formula  space group  experimental value  method  modulus of elasticity in shear [GPa]  elastic modulus [GPa]  Poisson's ratio ν  density [g/cm3]  modulus of hydrostatic compression [GPa]  AU
delafossite CuScO2  #166  -  r2SCAN  49.4  134  0.35  4.59  143  3.1
hexagonal Rb3Bi  -  Rb3Bi (cubic, Fm-3m): density = 4.27 g/cm³ (X-ray density)  r²SCAN+rVV10  5.5  14.2  0.28  3.84  10.9  0.85
ScVP  #62  -  r2SCAN  103  246  0.20  4.62  137  0.30
κ-Hf9Mo4P  -  -  r2SCAN  61.8  163  0.32  12.1  146  0.15
Ba3TiSn2O9  #164  -  r2SCAN  106  262  0.24  6.83  166  0.02
V6FeIr  #200  -  r2SCAN  114  291  0.28  8.82  219  0.34
Mg14ZnVO16  Pmmm  -  r²SCAN+U  128  307  0.20  3.94  170  0.10
BaAgIn2Sn  #107  -  r2SCAN  23.2  59.7  0.29  6.92  46.2  0.17